First-principles data

O on As's site next to interstitial H in zinc-blende GaAs (space group F-43m) (in its lowest form at each charge) was studied in r²SCAN, where its relaxation volume (charge 0) equals -12.5 Å³, its slope of the formation energy with tensile biaxial strain in the (001) plane (charge 0) equals 65 meV/%, its slope of the formation energy with tensile strain under uniaxial stress along [110] (charge 0, minimum over orientations) equals -30 meV/% and its slope of the formation energy with tensile strain under uniaxial stress along [110] (charge 0, maximum over orientations) equals 94 meV/%.

H_i in amorphous Ga₂O₃ (180-atom sample no. 2) was studied in r²SCAN + transition-state theory (remark: a learned potential made the glass; the activation energy is too high, to judge by measurements), where its log10 of the defect's diffusivity in cm²/s (at 100 °C, Fermi level at the conduction band minimum, with trapping at charge -1) equals -17.5, its log10 of the defect's diffusivity in cm²/s (at 200 °C, Fermi level at the conduction band minimum, with trapping at charge -1) equals -14.1, its log10 of the defect's diffusivity in cm²/s (at 300 °C, Fermi level at the conduction band minimum, with trapping at charge -1) equals -11.9 and its log10 of the defect's diffusivity in cm²/s (at 400 °C, Fermi level at the conduction band minimum, with trapping at charge -1) equals -10.4.

Within B2GP-PLYP-D3(BJ)//ωB97X-D3(BJ), gaseous MoEtCl (name: chloro(ethyl)molybdenum) (remark: not checked against measurements; spin-contaminated) is found to have a vertical electron affinity of 0.49 eV.

The reaction O-H* + SiMe3(NMe2) → O-SiMe3* + HNMe2 (first ligand exchange) on TiN(111), with a full layer of O in the places of the next N, and H on one O in three (0.93 nm² cell) was studied in rev-vdW-DF2//r²SCAN+rVV10 (remark: not checked against measurements), where its adsorption energy before reaction (negative if bound) equals -1.12 eV, its reaction energy (from the separated reactants to the separated products) equals -0.66 eV, its reaction energy (from the separated reactants to the separated products, at the best site found) equals -0.85 eV, its reaction energy (from the separated reactants to the adsorbed products, before desorption) equals -1.15 eV and its desorption energy of the gaseous product equals 0.49 eV.

Within RPBE//rev-vdW-DF2, the elementary step Ta(CH₃O)₃(NH₃)* → Ta(CH₃OH)(CH₃O)₂(NH₂)* on the N termination of ε-TaN(101̄1) (remark: the barrier may be too low, as DFT didn't follow the whole path) is found to have an activation barrier from the adsorbed reactant of 0.95 eV.

Within harmonic transition-state theory on RPBE//rev-vdW-DF2, the step SiH₄* + F* → SiH₃* + HF* on Mo(110) with a preadsorbed F coverage of 10.7 nm⁻² (1.12 nm² cell) (remark: the layer rearranges into a higher form than its reference, and a lower one may exist; an adsorbed state may be short-lived; it may split as it lands; the layer has a lower arrangement that the search missed; the barrier may be too high, as the path starts above the reactants' lowest state; only an estimate, as no saddle converged) is found to have a log10 of the forward rate constant in s⁻¹ (200 °C, per site at unit coverages) of -5.8, a log10 of the forward rate constant in s⁻¹ (300 °C, per site at unit coverages) of -2.5 and a log10 of the forward rate constant in s⁻¹ (400 °C, per site at unit coverages) of -0.2.

Within HSE06 on r²SCAN+rVV10 geometries, tetragonal (P42/nmc) HfO2 with Sn on 37.5% of the cation sites (stress-free, one quasi-random Hf20Sn12O64 cell) (remark: not checked against measurements; the tetragonal cell is distorted, and is tetragonal only on average) is found to have a calculated band gap (counting any defect levels) of 4.66 eV.

Within HSE, the phosphorus-oxygen pair (PSi–ON) in beta-silicon nitride (in its lowest form at each charge) (remark: not checked against measurements) is found to have a transition level above valence band (0/-2) of 4.53 eV, a pressure coefficient of the transition level's height above the valence band (0/-2) of 16 meV/GPa and a pressure coefficient of the transition level's depth below the conduction band (0/-2) of -2 meV/GPa.

Within B2GP-PLYP-D3(BJ)//ωB97X-D3(BJ), the gas-phase dissociative ionization e⁻ + RuMe2 → RuMe + CH3⁺ + 2 e⁻ (remark: not checked against measurements) is found to have a thermochemical threshold energy at 0 K of 12.07 eV.

the fifth transition state in the aqueous cleavage of the Si-N bond of Si(NH2)F2-NH2 (a cluster model of silicon nitride) by water (helped by H3PO4) (3 further explicit waters, etchant at 1 mol/L, associative path; at this point: Si-O breaks) was studied in B3LYP-D4/C-PCM, where its Si-N distance (bond to the leaving group) equals 1.899 Å and its magnitude of the imaginary frequency equals 81 cm-1.

gaseous Si(NH2)3 (name: triamidosilicon) was studied in ωB97M-V//ωB97X-D3(BJ), where its Si 3p share of the orbital emptied by vertical ionization equals 34 %, its N 2p share of the orbital emptied by vertical ionization equals 33 %, its Si 3s share of the orbital emptied by vertical ionization equals 21 %, its share of the orbital emptied by vertical ionization that lies outside the free atoms' occupied shells equals 6 % and its root-mean-square radius of the orbital emptied by vertical ionization equals 1.8 Å.

Within transition-state theory on rev-vdW-DF2//r²SCAN+rVV10, HfCl4 adsorbed on 4H-SiC(0001), with one OH on each top Si atom (0.98 nm² cell, gas at 10 Pa) (remark: not checked against measurements; on the hexagonally stacked one of this polytype's two terraces) is found to have a log10 of the equilibrium fractional coverage by the intact molecule, ignoring reactions (250 °C) of -6.4.

the gas-phase dissociation RhCp(CO)(PF3)⁻ → RhCp(PF3)⁻ + CO was studied in ωB97M-V//ωB97X-D3(BJ) (remark: not checked against measurements; far from the other functionals), where its dissociation energy at 0 K equals 1.17 eV.

Si–Ge bond cleavage in SiH(GeH₃)F-GeH₃ (a cluster model of SiGe) by OH⁻ in aqueous solution (3 further explicit waters, etchant at 1 mol/L, associative path) was studied in ωB97M-V/SMD//B3LYP-D4 (remark: this method missed its lab check), where its electronic energy of the reactant complex relative to the separated reactants equals -26.1 kJ/mol, its electronic energy of the first transition state relative to the separated reactants (Si-O forms and 2 H transfers) equals -24.3 kJ/mol, its electronic energy of the first intermediate relative to the separated reactants (adduct) equals -100.3 kJ/mol, its electronic energy of the second transition state relative to the separated reactants (Si-Ge breaks) equals -89.4 kJ/mol, its electronic energy of the second intermediate relative to the separated reactants (with the bond broken and a new group on the center) equals -93.3 kJ/mol and its electronic energy of the third transition state relative to the separated reactants (H transfer) equals -69.1 kJ/mol.

TiO₂:Al (rutile, 4 Al_Ti + 2 V_O in 12 f.u.) (one quasi-random cell, stress-free, space group Pm, the ideal rutile cell's axes a ≤ b) was studied in GGA-PBEsol (remark: the same calculation in PBEsol on the r2SCAN+rVV10 structure missed its lab check), where its optical permittivity along a equals 5.29, its optical permittivity along b equals 5.29 and its optical permittivity along c equals 6.02.

Within transition-state theory on r²SCAN+rVV10, the etch step H2O2(g) → H2O (near the surface, with no covalent bond to it) + O (on its neighbour Si and the site's own Si), with the surface's Si-Si (the named bond) parted (the first reaction of H2O2 near the Si-Si back bond of (*Si)2Si(OH)2; once the site has reacted with 1 H2O) on Si(111):H with one H per top Si (1.15 nm² cell) (remark: this method missed its lab check on barriers; another bond may react more easily) is found to have a log10 of the rate of crossing the barrier in s⁻¹ (from the gas at 1 Torr, per free site, 25 °C) of -1.4, a log10 of the rate of crossing the barrier in s⁻¹ (from the gas at 1 Torr, per free site, 250 °C) of -0.4, a log10 of the rate of crossing the barrier in s⁻¹ (from the gas at 1 Torr, per free site, 600 °C) of 0.3, a log10 of the rate constant of crossing the barrier in s⁻¹ (from the adsorbed state, 25 °C) of 1.6, a log10 of the rate constant of crossing the barrier in s⁻¹ (from the adsorbed state, 250 °C) of 5.9 and a log10 of the rate constant of crossing the barrier in s⁻¹ (from the adsorbed state, 600 °C) of 8.2.